Computed values

## orthorhombic HfPb3F10 [Pmmm]
SevenNet-0 (machine-learned potential) results
average volume per atom: 14.4 Å^3/atom

## HfVSiO6 [P3m1], at 10 GPa
DFT-LDA results
net magnetic moment μ: 0.11 μB per atom

## monoclinic Cs4As3Cl3 [Cm], biaxially strained by +2% in the (001) plane
HSE06@PBE results
calculated band gap Eg: 1.02 eV

## orthorhombic CdSnSTe [Pmn21]
rev-vdW-DF2 results
enthalpy of formation: -0.32 eV per atom

## rhombohedral Al2In2SbAs3 [R3m]
PET-OMAD-S (machine-learned potential) results
average volume per atom: 27.1 Å^3/atom

## orthorhombic Ti2ZrHfO8 [C222]
DFT (PBEsol) results
unit-cell parameter a: 5.495 Å
length of lattice vector b: 10.09 Å
cell parameter along the c axis: 5.495 Å
mass density: 5.382 g/cc
mean NN distance: 1.978 Å
shortest Zr–neighbor distance in the first coordination shell: 2.025 Å

## tetragonal In2Ni8Se [P4/mmm], constrained to the Pd8In2Se lattice
DFT-LDA results
remark: doubtful
electronic density of states near the Fermi level (within about 0.4 eV): 1.068 states/eV per atom

## Pt3Se4Te2, freestanding sheet, biaxial strain ε∥ = -1%
DFT (PBE) results
calculated band gap Eg: 0.00 eV

## orthorhombic WCrN2 [Pmm2], under uniaxial strain of -2% in the [010] direction
r2SCAN meta-GGA results
calculated band gap Eg: 0.00 eV

## orthorhombic Mg3B5C [Amm2], biaxially strained by -1.2% in the (010) plane
AM05 results
electronic density of states near the Fermi level (within about 0.2 eV): 0.153 states/eV per atom

## trigonal VHf2 [P-3m1], biaxially strained by -1% in the (0001) plane
DFT (PBE) results
relative change in the (0001) interplanar spacing: 0.864 %

## cubic AlCo [P213], biaxially strained by +1.5% in the (111) plane
PET-MAD-S 1.6 (machine-learned potential) results
average volume per atom: 12.0 Å^3/atom